Calculated properties

r2SCAN+rVV10 run on vacuum-separated ZrO2 (100) slab containing 6 cation planes and constructed from the non-centrosymmetric orthorhombic structure (space group Pca2_1), 2 In_Zr (top cation layer) + 1 V_O per 1×2 cell, cell area 51 Å², clean slab, polar axis ∥ [001] (remark: not checked against measurements; the doped film is only metastable) finished: site-averaged indium effective coordination number = 4.25, ⟨d_bond⟩ of In = 2.067 Å, average Bader effective charge of In = 1.88 e, nearest-neighbor In–In distance = 3.63 Å, minimum distance r_min from In to the O vacancy site = 2.48 Å, average bond vector change in regions remote from the dopants = 0.01 Å